Calculated properties

1. gas-phase ligand exchange Sc(Me-amd)3 + BH3 → ScH(Me-amd)2 + BH2N(C(CH3)(NCH3))(CH3), Me-amd: N,N'-dimethylacetamidinate: transition-state theory with Eckart tunneling on ωB97M-V//ωB97X-D3(BJ) (remark: not checked against measurements; a lower saddle may exist; overstated, as the saddle lies below the reactants; the pair may be trapped as a complex) log10 of the reaction probability per collision (100 °C, high-pressure limit) -5.1, log10 of the reaction probability per collision (200 °C, high-pressure limit) -4.8, log10 of the reaction probability per collision (300 °C, high-pressure limit) -4.8, log10 of the reaction probability per collision (400 °C, high-pressure limit) -4.7
2. gas-phase formation of SnCl4 and CH4 from Sn(CH3)Cl3 and HCl by protonolysis: transition-state theory with Eckart tunneling on ωB97M-V//ωB97X-D3(BJ) (remark: this method missed its lab check on rates) log10 of the reaction probability per collision (100 °C, high-pressure limit) -24.8, log10 of the reaction probability per collision (200 °C, high-pressure limit) -20.5, log10 of the reaction probability per collision (300 °C, high-pressure limit) -17.7, log10 of the reaction probability per collision (400 °C, high-pressure limit) -15.7
3. ligand redistribution W(CH3)F5(g) + Al(CH3)3(g) → W(CH3)2F4(g) + Al(CH3)2F(g): transition-state theory with Eckart tunneling on ωB97M-V//ωB97X-D3(BJ) (ωB97X-V for some structures) (remark: not checked against measurements; in ωB97M-V at 300 °C it's limited by collisions, so only an upper bound; overstated, as the saddle lies below the reactants) log10 of the reaction probability per collision (100 °C, high-pressure limit) 0.0, log10 of the reaction probability per collision (200 °C, high-pressure limit) 0.0, log10 of the reaction probability per collision (300 °C, high-pressure limit) 0.0, log10 of the reaction probability per collision (400 °C, high-pressure limit) -0.2
4. ligand redistribution Al(C2H5)2Cl(g) + Zn(C2H5)2(g) → Al(C2H5)3(g) + Zn(C2H5)Cl(g): transition-state theory with Eckart tunneling on ωB97M-V//ωB97X-D3(BJ) (remark: not checked against measurements; overstated, as the saddle lies below the reactants) log10 of the reaction probability per collision (100 °C, high-pressure limit) -4.8, log10 of the reaction probability per collision (200 °C, high-pressure limit) -5.1, log10 of the reaction probability per collision (300 °C, high-pressure limit) -5.3, log10 of the reaction probability per collision (400 °C, high-pressure limit) -5.5
5. vapor-phase oxidative addition (OA) step IrH(PF3)3 + NH3 → IrH2(NH2)(PF3)3: transition-state theory with Eckart tunneling on ωB97M-V//ωB97X-D3(BJ) (remark: this method missed its lab check on rates; in ωB97M-V at 300 °C it's limited by the product's own Gibbs energy, so only an upper bound; a species has a lower, rearranged form; needs a change of spin, so may be far slower; may be far slower at low pressure; strong spin-orbit coupling is left out; the path may end in a higher isomer of the product; a species is a high-lying triplet, not what would really form) log10 of the reaction probability per collision (100 °C, singlet path, high-pressure limit) -37.7, log10 of the reaction probability per collision (200 °C, singlet path, high-pressure limit) -30.5, log10 of the reaction probability per collision (300 °C, singlet path, high-pressure limit) -25.8, log10 of the reaction probability per collision (400 °C, singlet path, high-pressure limit) -22.4
6. gas-phase formation of SiHCl(OCH3)2 and HCl from SiHCl2OCH3 and CH3OH by protonolysis: transition-state theory with Eckart tunneling on ωB97M-V//ωB97X-D3(BJ) (remark: this method missed its lab check on rates; part of the path wasn't followed, so the barrier may be higher) log10 of the reaction probability per collision (100 °C, high-pressure limit) -12.2, log10 of the reaction probability per collision (200 °C, high-pressure limit) -10.8, log10 of the reaction probability per collision (300 °C, high-pressure limit) -9.9, log10 of the reaction probability per collision (400 °C, high-pressure limit) -9.2
7. gas-phase abstraction reaction of ZrCl4 with GeH3 to give ZrCl3 and GeH3Cl: transition-state theory with Eckart tunneling on ωB97M-V//ωB97X-D3(BJ) (remark: not checked against measurements) log10 of the reaction probability per collision (100 °C, high-pressure limit) -10.1, log10 of the reaction probability per collision (200 °C, high-pressure limit) -8.8, log10 of the reaction probability per collision (300 °C, high-pressure limit) -7.9, log10 of the reaction probability per collision (400 °C, high-pressure limit) -7.3
8. the gas-phase protolysis NbF5 + HBr → NbBrF4 + HF: transition-state theory with Eckart tunneling on ωB97M-V//ωB97X-D3(BJ) (remark: this method missed its lab check on rates) log10 of the reaction probability per collision (100 °C, high-pressure limit) -8.2, log10 of the reaction probability per collision (200 °C, high-pressure limit) -7.2, log10 of the reaction probability per collision (300 °C, high-pressure limit) -6.6, log10 of the reaction probability per collision (400 °C, high-pressure limit) -6.1
9. gas-phase silylation Ir(Me-amd)(CO)2 + Si2H6 → Ir(SiH3)(CO)2 + SiH3N(C(CH3)(NCH3))(CH3), Me-amd: N,N'-dimethylacetamidinate: transition-state theory with Eckart tunneling on ωB97M-V//ωB97X-D3(BJ) (remark: not checked against measurements) log10 of the reaction probability per collision (100 °C, high-pressure limit) -11.7, log10 of the reaction probability per collision (200 °C, high-pressure limit) -10.5, log10 of the reaction probability per collision (300 °C, high-pressure limit) -9.7, log10 of the reaction probability per collision (400 °C, high-pressure limit) -9.1
10. the gas-phase protolysis PtCl2(CO)2 + (CH3)2NNH2 → Pt(CH3N(CH3)NH)Cl(CO)2 + HCl: transition-state theory with Eckart tunneling on ωB97M-V//ωB97X-D3(BJ) (remark: this method missed its lab check on rates) log10 of the reaction probability per collision (100 °C, high-pressure limit) -26.6, log10 of the reaction probability per collision (200 °C, high-pressure limit) -22.3, log10 of the reaction probability per collision (300 °C, high-pressure limit) -19.5, log10 of the reaction probability per collision (400 °C, high-pressure limit) -17.6
11. gas-phase formation of Ti(CH3S)Cl3 and HCl from TiCl4 and CH3SH by protonolysis: transition-state theory with Eckart tunneling on ωB97M-V//ωB97X-D3(BJ) (remark: this method missed its lab check on rates) log10 of the reaction probability per collision (100 °C, high-pressure limit) -15.6, log10 of the reaction probability per collision (200 °C, high-pressure limit) -13.3, log10 of the reaction probability per collision (300 °C, high-pressure limit) -11.7, log10 of the reaction probability per collision (400 °C, high-pressure limit) -10.6
12. gas-phase abstraction reaction of O atoms with W(CH3)6 to give W(CH2)(CH3)5 and OH: transition-state theory with Eckart tunneling on ωB97M-V//ωB97X-D3(BJ) (ωB97X-V for some structures) (remark: not checked against measurements) log10 of the reaction probability per collision (100 °C, high-pressure limit) -2.8, log10 of the reaction probability per collision (200 °C, high-pressure limit) -2.8, log10 of the reaction probability per collision (300 °C, high-pressure limit) -2.8, log10 of the reaction probability per collision (400 °C, high-pressure limit) -2.7